{"formula": "H_i defect in amorphous In-Sn-Zn oxide, cation ratio In:Sn:Zn = 1:1:1", "case": "defect charge -1, H bridging Zn and Sn at 1.56 and 1.95 Å respectively, H to nearest O 2.46 Å", "xc": "r²SCAN", "remark": "a learned potential made the glass; this method's wavenumbers just missed their lab check", "highest harmonic wavenumber of H [cm-1]": 1872, "Bader charge of H [e]": -0.42}